[PBEsol on r2SCAN geometries] amorphous HfO2 sandwiched between TiN(001) electrodes, Ti on Hf's site (2.1 Å into the amorphous HfO2 from the electrode's outer plane; nearest its centre are Ti at 0.0 Å, O at 1.9 Å and N at 2.0 Å) in a stack (remark: atoms' shifts narrowly missed their lab check; one small model of the interface; the stack has a lower, rebuilt form): initial-state O 1s binding-energy shift caused by the defect (one atom 3.7 Å from the defect's centre) = -0.02 eV
[DD-PBE0] interstitial H in non-crystalline In-Hf oxide of metal ratio In:Hf = 5:1, N = 155 atoms, sample 1 (remark: a learned potential made the glass; not checked against measurements): transition level below conduction band (+1/-1, between each charge's most stable site, counting only the hydride at -1) = -0.78 eV, transition level below conduction band (+1/-1, between each charge's most stable site) = -0.38 eV
[ωB97M-V/SMD//B3LYP-D4] the first intermediate in the aqueous cleavage of the Si-O bond of SiF3-OSi(OH)3 (a cluster model of SiO2) by F⁻, 4 further explicit waters, etchant at 1 mol/L, associative path; at this point: adduct: Si-O Wiberg bond order (bond to the leaving group) = 0.70, intrinsic atomic orbital charge on the central Si = 2.05 e, intrinsic atomic orbital charge on the leaving O = -1.03 e
[PBEsol ΔSCF on r2SCAN+rVV10 geometries] bare TiN(100), S atom (bonded to O) of intact adsorbed SOCl2, coverage 0.86 per nm² (remark: not checked against measurements; partly dissociated, with a bond stretched by over 18%; at best metastable, as a reacted form is lower): core-level S 2p3/2 binding-energy shift (relative to S bonded to O and 2 Cl in gaseous SOCl2, after adding the adsorbate-free surface's work function) = -8.55 eV